Simulation summary

[DFT-r2SCAN] Si-Si + S complex at a regular bond near the SiO₂/Si(001) interface, 0.2 Å into the amorphous SiO2 from interface 2 (remark: one site in one model; one charge is only metastable; includes a wider rearrangement of the stack; the same calculation in HSE06 missed its lab check): transition level above valence band of Si (+2/+1) = -0.18 eV, transition level above valence band of Si (+2/0) = -0.51 eV, transition level above valence band of Si (+1/0) = -0.84 eV
[HISS] interstitial Si near the interface of HfO2/SiO2 on Si(001), 0.4 Å into the amorphous SiO2 from interface 2, the first interface of SiO2 with HfO2, bonded to 3 O + 1 Si at charge +2, bonded to 3 O + 1 Si at charge 0 (remark: one site in one model; one charge is only metastable; includes a wider rearrangement of the stack; not converged with the cell's size; the same calculation in HSE06 missed its lab check): transition level above valence band of Si (+2/0) = 1.72 eV